Computed values

crystal; case; method; remark; result
amorphous multicomponent oxide with In, Ga and Zn cations in a mole ratio of 1:3:6; "O atom (bonded to 1 Ga and 2 Zn; 2.94 Å from the defect) at an O vacancy (charge 0; the missing O was bonded to 2 Ga and 1 Zn; nearest metals Ga at 1.0 Å, Ga at 2.0 Å, Zn at 2.4 Å, Zn at 3.1 Å and Zn at 3.6 Å)"; HSE06 on r2SCAN geometries; "such values missed their lab check; a learned potential made the glass"; oxygen-17 quadrupolar coupling C_Q 4.82 MHz
amorphous ternary oxide containing indium and gallium in a mole ratio of 1 to 2; O atom (bonded to 1 In and 2 Ga at 1.83 to 2.16 Å), defect-free, quenched sample 7; HSE06 on r2SCAN geometries; "such values missed their lab check; a learned potential made the glass"; oxygen-17 quadrupolar coupling C_Q 4.32 MHz
amorphous Ga-Zn oxide (Ga:Zn = 5:1); "O atom (bonded to 2 Ga and 1 Zn; to 2 Ga and 2 Zn without the defect; 2.84 Å from the defect) at an O vacancy (charge +2; the missing O was bonded to 3 Ga; nearest metals Ga at 2.0 Å, Ga at 2.1 Å, Ga at 2.7 Å, Ga at 2.7 Å and Zn at 3.2 Å)"; r²SCAN; "such values missed their lab check; a learned potential made the glass"; "oxygen-17 quadrupolar coupling C_Q -4.96 MHz; quadrupole asymmetry parameter η 0.63"
amorphous ternary oxide containing indium and zinc in a mole ratio of 2 to 1; O atom (bonded to 3 In at 2.08 to 2.17 Å), defect-free, quenched sample 7; r²SCAN; "such values missed their lab check; a learned potential made the glass"; "oxygen-17 quadrupolar coupling C_Q 5.55 MHz; quadrupole asymmetry parameter η 0.52"
amorphous ternary oxide containing indium and gallium in a mole ratio of 1 to 1; "O atom (bonded to 4 In; 3.91 Å from the defect) at interstitial H (charge -1; as H on metal; nearest metals In at 1.7 Å, Ga at 2.7 Å, In at 2.8 Å, Ga at 2.8 Å and Ga at 3.4 Å)"; HSE06 on r2SCAN geometries; "such values missed their lab check; a learned potential made the glass; usually not the lowest form at this charge"; oxygen-17 quadrupolar coupling C_Q -2.80 MHz
amorphous multicomponent oxide with In, Ga and Zn cations in a mole ratio of 10:1:1; "O atom (bonded to 4 In; 3.59 Å from the defect) at an O vacancy (charge +2; the missing O was bonded to 4 In; nearest metals In at 2.1 Å, In at 2.2 Å, In at 2.5 Å, In at 2.6 Å and Zn at 3.4 Å)"; LAK on r2SCAN geometries; "such values missed their lab check; a learned potential made the glass"; oxygen-17 quadrupolar coupling C_Q 2.19 MHz
amorphous multicomponent oxide with In, Ga and Zn cations in a mole ratio of 1:4:1; "O atom (bonded to 1 In, 1 Ga and 1 Zn; 2.82 Å from the defect) at an O vacancy holding one H (charge +1; as H on metal; the missing O was bonded to 3 Ga; nearest metals Ga at 1.8 Å, Ga at 2.0 Å, Ga at 2.5 Å, Ga at 3.4 Å and In at 3.6 Å)"; r²SCAN; "such values missed their lab check; a learned potential made the glass"; "oxygen-17 quadrupolar coupling C_Q 5.63 MHz; quadrupole asymmetry parameter η 0.84"
amorphous ternary oxide containing gallium and zinc in a mole ratio of 1 to 5; "O atom (bonded to 4 Zn; 3.61 Å from the defect) at interstitial H (charge -1; as a hydroxyl; nearest metals Zn at 2.4 Å, Zn at 2.6 Å, Zn at 2.7 Å, Zn at 2.7 Å and Zn at 2.7 Å)"; HSE06 on r2SCAN geometries; "such values missed their lab check; a learned potential made the glass; metals trap two of the electrons, and in HSE06 such forms are almost never as stable as charge +1; includes a lasting rearrangement of the glass"; oxygen-17 quadrupolar coupling C_Q 2.00 MHz
a-InGaZnO4; "O atom (bonded to 2 In, 1 Ga and 1 Zn; 3.89 Å from the defect) at an O vacancy holding one H (charge -1; as H on metal; the missing O was bonded to 2 In and 1 Zn; nearest metals In at 1.8 Å, In at 1.9 Å, Zn at 2.2 Å, Ga at 2.8 Å and Ga at 3.0 Å)"; LAK on r2SCAN geometries; "such values missed their lab check; a learned potential made the glass; the structure isn't a minimum in HSE06; it may ionize in a larger cell; metals trap two of the electrons, and in HSE06 such forms are almost never as stable as charge +1"; oxygen-17 quadrupolar coupling C_Q -2.71 MHz
amorphous ternary oxide containing gallium and zinc in a mole ratio of 2 to 1; "O atom (bonded to 2 Ga and 1 Zn; 3.03 Å from the defect) at interstitial H (charge +1; as a hydroxyl; nearest metals Ga at 2.3 Å, Zn at 2.4 Å, Ga at 2.5 Å, Ga at 2.5 Å and Zn at 2.6 Å)"; HSE06 on r2SCAN geometries; "such values missed their lab check; a learned potential made the glass"; oxygen-17 quadrupolar coupling C_Q 5.53 MHz
amorphous ternary oxide containing indium and gallium in a mole ratio of 2 to 1; "O atom (bonded to 2 In and 1 Ga; 3.38 Å from the defect) at an O vacancy with one H 2.8 Å away (charge -1; as H on metal; the missing O was bonded to 2 In and 2 Ga; the metals nearest to the vacant site are In at 1.8 Å, Ga at 1.9 Å, In at 2.2 Å, Ga at 2.5 Å and Ga at 3.6 Å)"; r²SCAN; "such values missed their lab check; a learned potential made the glass; metals trap two of the electrons, and in HSE06 such forms are almost never as stable as charge +1; includes a lasting rearrangement of the glass"; "oxygen-17 quadrupolar coupling C_Q 4.60 MHz; quadrupole asymmetry parameter η 0.16"
a-Ga2O3; "O atom (bonded to 3 Ga; 2.86 Å from the defect) at interstitial H (charge -1; as H on metal; nearest metals Ga at 1.6 Å, Ga at 1.9 Å, Ga at 2.9 Å, Ga at 3.0 Å and Ga at 3.4 Å)"; r²SCAN; "such values missed their lab check; a learned potential made the glass; usually not the lowest form at this charge; includes a lasting rearrangement of the glass"; "oxygen-17 quadrupolar coupling C_Q 5.05 MHz; quadrupole asymmetry parameter η 0.33"
amorphous multicomponent oxide with In, Ga and Zn cations in a mole ratio of 2:1:2; O atom (bonded to 2 In, 1 Ga and 1 Zn at 1.90 to 2.19 Å), defect-free, quenched sample 6; HSE06 on r2SCAN geometries; "such values missed their lab check; a learned potential made the glass"; oxygen-17 quadrupolar coupling C_Q 1.29 MHz
amorphous In-Ga-Zn oxide (In:Ga:Zn = 5:1:3); O atom (bonded to 4 In at 2.11 to 2.14 Å), defect-free, quenched sample 6; HSE06 on r2SCAN geometries; "such values missed their lab check; a learned potential made the glass"; oxygen-17 quadrupolar coupling C_Q 1.86 MHz
amorphous In-Zn oxide (In:Zn = 1:2); "O atom (of a hydroxyl; neighbours Zn at 1.96 Å (which has 4 O), Zn at 2.00 Å (5 O), In at 2.20 Å (6 O); H at 0.993 Å; 0.99 Å from the defect) at two interstitial H from a split H2 (charge 0; as one H on metal and a hydroxyl; the metals nearest to either H are Zn at 1.6 Å, Zn at 2.4 Å, Zn at 2.4 Å, Zn at 2.5 Å and In at 2.6 Å)"; HSE06 on r2SCAN geometries; "such values missed their lab check; a learned potential made the glass"; "oxygen-17 quadrupolar coupling C_Q -4.43 MHz; quadrupole asymmetry parameter η 0.63"
amorphous ternary oxide containing indium and gallium in a mole ratio of 3 to 1; "O atom (bonded to 2 In and 1 Ga; 3.73 Å from the defect) at two interstitial H from a split H2 (charge 0; as one H on metal and a hydroxyl; the metals nearest to either H are In at 1.9 Å, In at 2.4 Å, Ga at 2.4 Å, In at 2.5 Å and In at 2.9 Å)"; r²SCAN; "such values missed their lab check; a learned potential made the glass"; "oxygen-17 quadrupolar coupling C_Q 4.47 MHz; quadrupole asymmetry parameter η 0.34"